| Compound | System | Functional | Remark | Result |
|---|---|---|---|---|
| H3PO4-aided aqueous reaction of water with the SiO2 model cluster SiF3-OSi(OH)2F that breaks the Si–O bond | 3 additional explicit water molecules, 1 M etchant, associative mechanism | LC-ωPBE-D3(BJ)/SMD//B3LYP-D4 | this method missed its lab check | Gibbs energy of the reactant complex relative to the separated reactants (25 °C) 6.4 kJ/mol; Gibbs energy of the first intermediate relative to the separated reactants (adduct, 25 °C) 12.6 kJ/mol; Gibbs energy of the second transition state relative to the separated reactants (H transfer, 25 °C) 22.8 kJ/mol; Gibbs energy of the second intermediate relative to the separated reactants (adduct, 25 °C) 8.4 kJ/mol; Gibbs energy of the third transition state relative to the separated reactants (Si-O breaks and H transfer, 25 °C) 38.6 kJ/mol; Gibbs energy of the product complex relative to the separated reactants (25 °C) 28.8 kJ/mol |
| SiH(SiH3)2-H + F⁻ (aqueous Si-H cleavage, Si cluster model) | no further explicit waters, etchant at 1 mol/L | ωB97M-V/SMD//B3LYP-D4 | this method missed its lab check; with so few waters the separated reactants lie too high, so the etchant seems too reactive | Gibbs energy of the reactant complex relative to the separated reactants (25 °C) 16.3 kJ/mol; Gibbs energy of the product complex relative to the separated reactants (25 °C) 62.2 kJ/mol |
| the aqueous oxidation of the Si-H bond of SiH(SiH3)2-H (a cluster model of silicon) by HO2⁻ | 3 further explicit waters, etchant at 1 mol/L, multistep oxidation | ωB97M-V/SMD//B3LYP-D4 | this method missed its lab check | Gibbs energy of the reactant complex relative to the separated reactants (25 °C) 25.6 kJ/mol; Gibbs energy of the first transition state relative to the separated reactants (Si-O forms, 25 °C) 29.6 kJ/mol; Gibbs energy of the intermediate relative to the separated reactants (adduct, 25 °C) 19.8 kJ/mol; Gibbs energy of the product complex relative to the separated reactants (25 °C) -411.3 kJ/mol |
| aqueous cleavage of the Si-O bond of SiF3-OPO(OH)2 (a cluster model of phosphosilicate glass) by F⁻ | 3 additional explicit water molecules, 1 M etchant, associative mechanism | r2SCAN-D4/SMD//B3LYP-D4 | this method missed its lab check | Gibbs energy of the reactant complex relative to the separated reactants (25 °C) -36.1 kJ/mol; Gibbs energy of the first intermediate relative to the separated reactants (adduct, 25 °C) -59.9 kJ/mol; Gibbs energy of the second transition state relative to the separated reactants (H transfer, 25 °C) -44.2 kJ/mol; Gibbs energy of the second intermediate relative to the separated reactants (adduct, 25 °C) -65.1 kJ/mol; Gibbs energy of the third transition state relative to the separated reactants (Si-F forms and H transfer, 25 °C) -51.5 kJ/mol; Gibbs energy of the third intermediate relative to the separated reactants (adduct, 25 °C) -79.6 kJ/mol |
| scission of the Si-N bond of SiF3-NHSiH3 (a Si3N4 model cluster) by H2F3⁻ in aqueous solution | 3 additional explicit water molecules, 1 M etchant, associative mechanism | LC-ωPBE-D3(BJ)/SMD//B3LYP-D4 | this method missed its lab check | Gibbs energy of the reactant complex relative to the separated reactants (25 °C) 26.4 kJ/mol; Gibbs energy of the first transition state relative to the separated reactants (Si-F forms and H transfer, 25 °C) 33.3 kJ/mol; Gibbs energy of the first intermediate relative to the separated reactants (adduct, 25 °C) -16.2 kJ/mol; Gibbs energy of the second transition state relative to the separated reactants (H transfer, 25 °C) -1.2 kJ/mol; Gibbs energy of the second intermediate relative to the separated reactants (adduct, 25 °C) -18.4 kJ/mol; Gibbs energy of the third transition state relative to the separated reactants (Si-O forms, 25 °C) -9.1 kJ/mol |
| water-induced Al–O bond scission in aqueous AlF2(H2O)-OAl(OH)2(H2O) (a molecular model of Al2O3) | hydrolysis in pure H₂O, 3 explicit waters in addition to the reactants | r2SCAN-D4/SMD//B3LYP-D4 | this method missed its lab check; includes the metal's uptake of water; the metal may hold too few waters; forms with a further bridge, which can be much lower, were left out | Gibbs energy of the reactant complex relative to the separated reactants (25 °C) -47.5 kJ/mol; Gibbs energy of the transition state relative to the separated reactants (Al-O breaks, 25 °C) -1.3 kJ/mol; Gibbs energy of the product complex relative to the separated reactants (25 °C) -25.9 kJ/mol |
| water-induced Si–O bond scission in aqueous Si(OH)3-OSi(OH)F2 (a molecular model of SiO2) | +3 explicit H2O, pure H2O, associative | PBE0-D3(BJ)/SMD//B3LYP-D4 | this method missed its lab check | Gibbs energy of the reactant complex relative to the separated reactants (25 °C) -7.5 kJ/mol; Gibbs energy of the intermediate relative to the separated reactants (adduct, 25 °C) 62.0 kJ/mol; Gibbs energy of the product complex relative to the separated reactants (25 °C) 4.6 kJ/mol |
| ethylenediamine-mediated hydrolysis of the Si–O linkage in the SiO2 model compound Si(OSiH3)F2-OSiH3 under aqueous conditions | 3 additional explicit water molecules, 1 M etchant, associative mechanism | PBE0-D3(BJ)/SMD//B3LYP-D4 | this method missed its lab check | Gibbs energy of the reactant complex relative to the separated reactants (25 °C) 31.3 kJ/mol; Gibbs energy of the first transition state relative to the separated reactants (Si-O forms, 25 °C) 39.9 kJ/mol; Gibbs energy of the first intermediate relative to the separated reactants (adduct, 25 °C) 21.6 kJ/mol; Gibbs energy of the second transition state relative to the separated reactants (2 H transfers, 25 °C) 16.0 kJ/mol; Gibbs energy of the second intermediate relative to the separated reactants (adduct, 25 °C) -26.6 kJ/mol; Gibbs energy of the third intermediate relative to the separated reactants (adduct, 25 °C) -12.1 kJ/mol |
| Ge-Ge bond breaking by HF in aqueous germanium etching (cluster model GeHF2-GeH3) | 3 additional explicit water molecules, 1 M etchant, associative mechanism | ωB97M-V/C-PCM//B3LYP-D4 | this method missed its lab check | Gibbs energy of the reactant complex relative to the separated reactants (25 °C) 37.2 kJ/mol; Gibbs energy of the first intermediate relative to the separated reactants (adduct, 25 °C) 30.2 kJ/mol; Gibbs energy of the second intermediate relative to the separated reactants (with the bond broken and a new group on the center, 25 °C) 168.4 kJ/mol; Gibbs energy of the product complex relative to the separated reactants (25 °C) 28.9 kJ/mol |
| the aqueous cleavage of the Zr-N bond of Zr(OH)3-NH2 (a cluster model of the oxidised surface of a nitride of Zr) by water | 3 further explicit waters, in pure water, hydrolysis | ωB97M-V/SMD//B3LYP-D4 | this method missed its lab check; includes the metal's uptake of water; the metal may hold too few waters | Gibbs energy of the reactant complex relative to the separated reactants (25 °C) -105.0 kJ/mol; Gibbs energy of the transition state relative to the separated reactants (Zr-N breaks, 25 °C) -58.1 kJ/mol; Gibbs energy of the product complex relative to the separated reactants (25 °C) -79.0 kJ/mol |
| aqueous cleavage of the Si-O bond of Si(CH3)(OH)2-OSiH3 (a cluster model of a low-k organosilicate) by water (helped by NH4⁺) | 3 additional explicit water molecules, 1 M etchant, associative mechanism | ωB97M-V/C-PCM//B3LYP-D4 | this method missed its lab check | Gibbs energy of the reactant complex relative to the separated reactants (25 °C) 21.0 kJ/mol; Gibbs energy of the first transition state relative to the separated reactants (Si-O forms and 2 H transfers, 25 °C) 121.7 kJ/mol; Gibbs energy of the intermediate relative to the separated reactants (adduct, 25 °C) 118.6 kJ/mol; Gibbs energy of the second transition state relative to the separated reactants (Si-O breaks and 2 H transfers, 25 °C) 120.5 kJ/mol; Gibbs energy of the product complex relative to the separated reactants (25 °C) 40.4 kJ/mol |
| the aqueous cleavage of the Ti-N bond of Ti(OOH)(OH)2-NHTi(OH)3 (a cluster model of titanium nitride in peroxide) by HF | 3 further explicit waters, etchant at 1 mol/L, a path on which the metal first binds the new group | LC-ωPBE-D3(BJ)/SMD//B3LYP-D4 | this method missed its lab check; includes the metal's uptake of water; the metal may hold too few waters; forms with a further bridge, which can be much lower, were left out | Gibbs energy of the reactant complex relative to the separated reactants (25 °C) 13.5 kJ/mol; Gibbs energy of the first transition state relative to the separated reactants (Ti-F forms and H transfer, 25 °C) 15.0 kJ/mol; Gibbs energy of the intermediate relative to the separated reactants (with the bond whole and a new group other than water on the metal, 25 °C) -37.2 kJ/mol; Gibbs energy of the second transition state relative to the separated reactants (Ti-N breaks, 25 °C) 1.5 kJ/mol; Gibbs energy of the product complex relative to the separated reactants (25 °C) -72.3 kJ/mol |
| HF2⁻-induced splitting of the Si–Si linkage in Si(SiH3)F2-SiH3 (a molecular model of silicon) in water with NH4⁺ present | 3 more waters included explicitly, 1 mol dm⁻³ etchant with its components already associated, proceeds associatively | ωB97M-V/SMD//B3LYP-D4 | this method missed its lab check | Gibbs energy of the reactant complex relative to the separated reactants (25 °C) 18.3 kJ/mol; Gibbs energy of the first transition state relative to the separated reactants (Si-F forms, 25 °C) 19.2 kJ/mol; Gibbs energy of the first intermediate relative to the separated reactants (adduct, 25 °C) 1.0 kJ/mol; Gibbs energy of the second intermediate relative to the separated reactants (with the bond broken and a new group on the center, 25 °C) 53.0 kJ/mol; Gibbs energy of the third intermediate relative to the separated reactants (with the bond broken and a new group on the center, 25 °C) 36.6 kJ/mol; Gibbs energy of the product complex relative to the separated reactants (25 °C) -135.8 kJ/mol |
| aqueous cleavage of the Sn-O bond of Sn(OH)3-OGa(OH)2(H2O) (a cluster model of an oxide of In, Ga, Zn or Sn, such as IGZO or ITO) by H3PO4 | with 3 extra explicit water molecules and 1 M etchant, route where the new group first attaches to the metal | ωB97M-V/SMD//B3LYP-D4 | this method missed its lab check; includes the metal's uptake of water; the metal may hold too few waters; forms with a further bridge, which can be much lower, were left out | Gibbs energy of the reactant complex relative to the separated reactants (25 °C) -35.6 kJ/mol; Gibbs energy of the first transition state relative to the separated reactants (Sn-O forms, 25 °C) -33.1 kJ/mol; Gibbs energy of the first intermediate relative to the separated reactants (with the bond whole and a new group other than water on the metal, 25 °C) -55.0 kJ/mol; Gibbs energy of the second transition state relative to the separated reactants (2 H transfers, 25 °C) -51.9 kJ/mol; Gibbs energy of the second intermediate relative to the separated reactants (with the bond whole and a new group other than water on the metal, 25 °C) -95.5 kJ/mol; Gibbs energy of the third transition state relative to the separated reactants (Sn-O forms, 25 °C) -68.2 kJ/mol |
| Si–H oxidation reaction of SiH3-H with the HO2⁻ ion in aqueous solution | reactants plus 3 explicit H2O, etchant conc. 1 M, multistep oxidative route | ωB97M-V/SMD//B3LYP-D4 | this method missed its lab check | Gibbs energy of the reactant complex relative to the separated reactants (25 °C) 14.4 kJ/mol; Gibbs energy of the first transition state relative to the separated reactants (Si-O forms, 25 °C) 33.1 kJ/mol; Gibbs energy of the intermediate relative to the separated reactants (adduct, 25 °C) 19.8 kJ/mol; Gibbs energy of the second transition state relative to the separated reactants (H-O forms, Si-H breaks, O-O breaks and H transfer, 25 °C) 82.4 kJ/mol; Gibbs energy of the product complex relative to the separated reactants (25 °C) -420.0 kJ/mol |
| Si–N bond cleavage in Si(OH)3-NHBH2 (a cluster model of SiBN) by HF in aqueous solution | 3 additional explicit water molecules, 1 M etchant, associative mechanism | r2SCAN-D4/SMD//B3LYP-D4 | this method missed its lab check | Gibbs energy of the reactant complex relative to the separated reactants (25 °C) 11.9 kJ/mol; Gibbs energy of the first transition state relative to the separated reactants (Si-F forms and H transfer, 25 °C) 53.3 kJ/mol; Gibbs energy of the intermediate relative to the separated reactants (adduct, 25 °C) 29.1 kJ/mol; Gibbs energy of the second transition state relative to the separated reactants (Si-N breaks and H transfer, 25 °C) 60.4 kJ/mol; Gibbs energy of the product complex relative to the separated reactants (25 °C) -49.3 kJ/mol |